Calculated properties

crystal & space group & case & functional & result \\
\hline
VU$_2$Na$_3$S$_6$ & C2/m, monoclinic & - & r2SCAN & formation energy -1.65 eV/atom \\
PuCoNaCl$_6$ & P$\bar{3}$1c, trigonal & - & r2SCAN+U & band centre from the valence band top (filled shells, Cl 3p) -2.81 eV \\
C12H16AgBF4N4O2 & P-4 & - & r2SCAN+rVV10 & mean Bader basin volume (Ag) 20.5 Å³; mean Bader basin volume (B) 1.0 Å³; mean Bader basin volume (C) 8.4 Å³; mean Bader basin volume (O) 15.3 Å³; mean Bader basin volume (N) 19.7 Å³; mean Bader basin volume (H) 6.2 Å³ \\
Ca$_2$MnB$_2$O$_6$ & P$\bar{1}$, triclinic & - & HSE06 & sizes of the largest moments within atomic spheres (Mn) 4.24 μB \\
Zr3Ir2PdZnAl2 & Amm2 & 193Ir Mössbauer spectrum & r2SCAN & isomer shift against Ir metal (Ir) 1.88 mm/s \\
AlIr$_2$NbLa & I$\bar{4}$m2, tetragonal & - & r2SCAN & plasma frequency 3.37 eV; rms Fermi velocity 2.71 ×10⁵ m/s; resistivity times mean free path 12.6 ×10⁻¹⁶ Ω m²; lowest plasma frequency 2.90 eV; highest plasma frequency 3.58 eV; resistivity times mean free path along best axis 11.4 ×10⁻¹⁶ Ω m² \\
LiPbInO4 & Imma & - & r2SCAN + spin-orbit coupling & valence spin splitting 0.00 meV; valence spin splitting coefficient α 0.00 eV Å; conduction spin splitting 0.00 meV; conduction spin splitting coefficient α 0.00 eV Å \\
SbP$_2$O$_6$ & Cmcm, orthorhombic & - & r2SCAN & interband ε2 (0.5 eV) 0.01; interband ε2 (0.75 eV) 0.01; interband ε2 (1 eV) 0.01; interband ε2 (1.25 eV) 0.01; interband ε2 (1.5 eV) 0.01; interband ε2 (2 eV) 0.01 \\
K2TiO2Se & C2/c & - & r2SCAN & energy above hull 20 meV/atom; cohesive energy 4.75 eV/atom; density 3.19 g/cm³ \\
TlNa$_5$O$_4$ & Pbca, orthorhombic & - & r2SCAN & formation energy -1.34 eV/atom \\
AlAuZr & P$\bar{6}$m2, hexagonal & - & r2SCAN & reflectance (450 nm) 47 %; reflectance (550 nm) 49 %; reflectance (633 nm) 53 %; reflectance (650 nm) 53 % \\
CrFeTlS$_3$ & P2$_1$/m, monoclinic & - & r2SCAN & site moments (Fe) 3.19 μB; site moments (Cr) -2.68 μB \\
Zn$_4$PdSr$_2$Si$_3$ & P$\bar{4}$m2, tetragonal & - & r2SCAN & permittivity at 633 nm (ε1) 11; permittivity at 633 nm (ε2) 19 \\
Zn$_6$AgPtSr$_2$ & C2/m, monoclinic & - & r2SCAN & mean Bader charge (Sr) 1.41 e; mean Bader charge (Pt) -1.30 e; mean Bader charge (Ag) -0.66 e; mean Bader charge (Zn) -0.14 e \\
SnY$_2$N & P6$_3$/mmc, hexagonal & - & r2SCAN & mean Bader charge (Y) 1.65 e; mean Bader charge (Sn) -1.24 e; mean Bader charge (N) -2.06 e \\
InPd$_2$Mg$_2$ & R$\bar{3}$m, rhombohedral & - & r2SCAN & plasma frequency 6.93 eV; rms Fermi velocity 9.77 ×10⁵ m/s; resistivity times mean free path 10.4 ×10⁻¹⁶ Ω m²; lowest plasma frequency 5.49 eV; highest plasma frequency 7.55 eV; resistivity times mean free path along best axis 9.13 ×10⁻¹⁶ Ω m² \\
Pd$_{12}$RhFe$_6$ & R$\bar{3}$, rhombohedral & - & r2SCAN & magnetisation 1.06 T; spin polarisation at Fermi level -59 % \\
Hf2Ti3Fe2 & C2/m & - & r2SCAN & nearest neighbours (Ti–Fe) 2.42 Å; nearest neighbours (Hf–Fe) 2.61 Å \\
Sb$_3$AsSe$_6$ & P2$_1$/m, monoclinic & - & r2SCAN+rVV10 & mean Bader charge (Sb) 1.00 e; mean Bader charge (As) 0.58 e; mean Bader charge (Se) -0.60 e \\
Pd$_6$Ba$_2$P$_3$ & P$\bar{6}$2m, hexagonal & - & r2SCAN & colour CIELAB (L*) 72; colour CIELAB (a*) 3; colour CIELAB (b*) -5; colour CIELAB (C*) 6 \\
Tl2CdMnBr6 & R-3 & - & r2SCAN+U+rVV10 & hole mass (in the ab plane) 0.88 m_e; hole mass (along c) 0.81 m_e \\
RuZn$_2$La$_3$Sr$_3$O$_{12}$ & Cm, monoclinic & - & r2SCAN shifted to the HSE06 gap & refractive index at long wavelengths 2.14; electronic permittivity 4.60; refractive index at 589 nm 2.26; birefringence at long wavelengths 0.034; birefringence at 589 nm 0.069; onset of direct absorption at 1 per μm 2.33 eV \\
La3Mg4Ir4 & Immm & - & r2SCAN & interband ε2 (0.5 eV) 48; interband ε2 (0.75 eV) 40; interband ε2 (1 eV) 32; interband ε2 (1.25 eV) 26; interband ε2 (1.5 eV) 31; interband ε2 (2 eV) 26 \\
Pt$_8$Mn & Immm, orthorhombic & - & r2SCAN & mean Bader charge (Mn) 1.07 e; mean Bader charge (Pt) -0.13 e \\
Ag$_2$PdMg & P4/mmm, tetragonal & - & r2SCAN & mean Bader basin volume (Mg) 5.8 Å³; mean Bader basin volume (Pd) 21.1 Å³; mean Bader basin volume (Ag) 19.4 Å³ \\
CuFeTeO6 & P42nm & - & HSE06 & theoretical least direct gap 1.70 eV; theoretical band gap with spin-orbit coupling 1.63 eV \\
Y3Mg3Au2Ga & P-62m & - & r2SCAN & density 6.53 g/cm³ \\
SnZnP$_2$O$_7$ & P$\bar{1}$, triclinic & - & r2SCAN shifted to the HSE06 gap & onset of direct absorption at 1 per μm 4.56 eV; theoretical onset above band gap 0.09 eV; onset of direct absorption at 10 per μm 4.69 eV; direct absorption at 589 nm 0.00 per μm; efficiency of an ideal solar cell 0.5 μm thick by direct absorption 0.0 % \\
UCr$_2$Rb$_2$O$_{10}$ & P$\bar{1}$, triclinic & - & r2SCAN & mean Bader basin volume (Rb) 27.0 Å³; mean Bader basin volume (Cr) 7.3 Å³; mean Bader basin volume (U) 14.4 Å³; mean Bader basin volume (O) 17.9 Å³ \\
GaZr$_2$P & Cmcm, orthorhombic & - & r2SCAN & interband ε2 (3 eV) 12; interband ε2 (5 eV) 11 \\
InScRb$_2$Te$_4$ & I$\bar{4}$2m, tetragonal & - & r2SCAN+rVV10 shifted to the HSE06 gap & onset of direct absorption at 1 per μm 2.88 eV; theoretical onset above band gap 0.17 eV; onset of direct absorption at 10 per μm 2.99 eV; direct absorption at 589 nm 0.00 per μm; efficiency of an ideal solar cell 0.5 μm thick by direct absorption 5.7 % \\
ZnCuP$_4$O$_{12}$ & C2/c, monoclinic & - & HSE06 & theoretical band gap 4.37 eV \\